Computed values

[DFT (LDA)] CdSnSeTe (No. 25), in the CdZnSeTe lattice: average nearest-neighbor distance ⟨dNN⟩ = 2.518 angstrom, Sn-site bond length averaged over the 4 nearest neighbours = 2.695 angstrom
[DFT-PBEsol] wurtzite magnesia (No. 186), -2.4% uniaxial deformation along [1-100], cell otherwise fixed: average nearest-neighbor distance ⟨dNN⟩ = 1.955 angstrom, smallest first-neighbour distance of oxygen = 1.955 angstrom, maximum distance from O to its first-shell neighbors = 1.977 angstrom
[DFT-PBE] Co2IrNiAs2 (No. 189), (0001) plane strained biaxially by +2%, remaining dimensions unchanged: average nearest-neighbor distance ⟨dNN⟩ = 2.415 angstrom, smallest first-neighbour distance of cobalt = 2.466 angstrom, maximum distance from Co to its first-shell neighbors = 2.975 angstrom
[DFT-PBEsol] DyTaO4 (P2/c), +2% biaxial strain in the (010) plane, other dimensions held: average nearest-neighbor distance ⟨dNN⟩ = 2.000 angstrom, smallest first-neighbour distance of dysprosium = 2.326 angstrom, maximum distance from Dy to its first-shell neighbors = 2.556 angstrom
[DFT-r2SCAN] Ti3Pt2NiGe3 (No. 119), (001) plane strained biaxially by +3.6%, remaining dimensions unchanged: average nearest-neighbor distance ⟨dNN⟩ = 2.575 angstrom, smallest first-neighbour distance of nickel = 2.541 angstrom, maximum distance from Ni to its first-shell neighbors = 2.546 angstrom
[DFT-r2SCAN] HfTiPt2S8 (C2/m), on the lattice of HfTiSn2S8: average nearest-neighbor distance ⟨dNN⟩ = 2.448 angstrom, Pt-site bond length averaged over the 6 nearest neighbours = 2.434 angstrom
[DFT-PBE] Rb2P3 (No. 69), in the Rb2As3 lattice: average nearest-neighbor distance ⟨dNN⟩ = 2.780 angstrom, P-site bond length averaged over the 2 nearest neighbours = 2.187 angstrom
[DFT-PBE] titanium ditelluride, free-standing 2D crystal, in-plane εxx = εyy = +2.4%: average nearest-neighbor distance ⟨dNN⟩ = 2.797 angstrom, thickness t measured between outermost atomic centres = 3.411 angstrom, smallest first-neighbour distance of tellurium = 2.797 angstrom, maximum distance from Te to its first-shell neighbors = 2.797 angstrom
[DFT-PBEsol] NbCoTe2, free-standing 2D crystal, in-plane εxx = εyy = +1%: average nearest-neighbor distance ⟨dNN⟩ = 2.528 angstrom, thickness t measured between outermost atomic centres = 4.635 angstrom, smallest first-neighbour distance of cobalt = 2.458 angstrom, maximum distance from Co to its first-shell neighbors = 2.876 angstrom
[DFT-PBEsol] LiBiCl4, free-standing 2D crystal: average nearest-neighbor distance ⟨dNN⟩ = 2.631 angstrom, thickness t measured between outermost atomic centres = 3.092 angstrom, lattice parameter a = 3.905 angstrom, cell parameter along the b axis = 6.649 angstrom, Li-site bond length averaged over the 6 nearest neighbours = 2.619 angstrom
[DFT-PBE] Sn3Bi2 (Pn-3m), on the lattice of Hg3Bi2: average nearest-neighbor distance ⟨dNN⟩ = 3.081 angstrom, Sn-site bond length averaged over the 4 nearest neighbours = 3.081 angstrom
[PBE+D3(BJ)] PbSnAs2 (R3m), on the lattice of PbGeAs2: average nearest-neighbor distance ⟨dNN⟩ = 2.629 angstrom, Sn-site bond length averaged over the 4 nearest neighbours = 2.610 angstrom
[DFT-PBEsol] ordered Cd0.5Zn0.5O (No. 141), in the MgZnO2 lattice: average nearest-neighbor distance ⟨dNN⟩ = 2.000 angstrom, Cd-site bond length averaged over the 6 nearest neighbours = 2.181 angstrom
[DFT-PBE] Li2HfWO6 (No. 5), +1.6% uniaxial deformation along [001], cell otherwise fixed: average nearest-neighbor distance ⟨dNN⟩ = 1.979 angstrom, smallest first-neighbour distance of oxygen = 1.919 angstrom, maximum distance from O to its first-shell neighbors = 2.171 angstrom
[DFT-r2SCAN] WIrO6 (No. 123), +2.4% uniaxial deformation along [001], cell otherwise fixed: average nearest-neighbor distance ⟨dNN⟩ = 1.900 angstrom, smallest first-neighbour distance of tungsten = 1.887 angstrom, maximum distance from W to its first-shell neighbors = 1.933 angstrom
[DFT-PBE] MnFePtNi9 (No. 99), [110], [001] shear strain component = +3.6%: average nearest-neighbor distance ⟨dNN⟩ = 2.486 angstrom, smallest first-neighbour distance of manganese = 2.493 angstrom, maximum distance from Mn to its first-shell neighbors = 2.569 angstrom
[DFT-r2SCAN] HfSiC2 (No. 160), [11-20], [1-100] shear strain component = +1.12%: average nearest-neighbor distance ⟨dNN⟩ = 1.963 angstrom, smallest first-neighbour distance of hafnium = 2.093 angstrom, maximum distance from Hf to its first-shell neighbors = 2.213 angstrom
[DFT-PBEsol] ordered Ga0.25Al0.75As (No. 38), +3% uniaxial deformation along [100], cell otherwise fixed: average nearest-neighbor distance ⟨dNN⟩ = 2.469 angstrom, smallest first-neighbour distance of gallium = 2.471 angstrom, maximum distance from Ga to its first-shell neighbors = 2.496 angstrom
[DFT-PBE] CuPt-ordered In0.5Ga0.5Sb, +2.4% uniaxial deformation along [0001], cell otherwise fixed: average nearest-neighbor distance ⟨dNN⟩ = 2.769 angstrom, smallest first-neighbour distance of indium = 2.841 angstrom, maximum distance from In to its first-shell neighbors = 2.913 angstrom
[r2SCAN+D3(BJ)] ordered Sb2Se0.5S0.5 (No. 164), in the Bi4SeS lattice: average nearest-neighbor distance ⟨dNN⟩ = 2.858 angstrom, Sb-site bond length averaged over the 6 nearest neighbours = 3.146 angstrom
[DFT-PBEsol] Ag2Al2SeS3 (C2), +3% biaxial strain in the (001) plane, other dimensions held: average nearest-neighbor distance ⟨dNN⟩ = 2.382 angstrom, smallest first-neighbour distance of silver = 2.559 angstrom, maximum distance from Ag to its first-shell neighbors = 2.673 angstrom
[DFT-PBE] cubic antiperovskite Ca3SnO, +2.25% uniaxial deformation along [001], cell otherwise fixed: average nearest-neighbor distance ⟨dNN⟩ = 2.636 angstrom, smallest first-neighbour distance of oxygen = 2.424 angstrom, maximum distance from O to its first-shell neighbors = 2.479 angstrom
[DFT-PBE] BiSb3S6, free-standing 2D crystal: average nearest-neighbor distance ⟨dNN⟩ = 2.575 angstrom, thickness t measured between outermost atomic centres = 6.599 angstrom, lattice parameter a = 3.909 angstrom, cell parameter along the b axis = 7.266 angstrom, avg. 1NN shell distance (S site) = 2.857 angstrom
[DFT-r2SCAN] ε-tungsten semicarbide, (10-10) plane strained biaxially by +2.4%, remaining dimensions unchanged: average nearest-neighbor distance ⟨dNN⟩ = 2.132 angstrom, smallest first-neighbour distance of carbon = 2.123 angstrom, maximum distance from C to its first-shell neighbors = 2.168 angstrom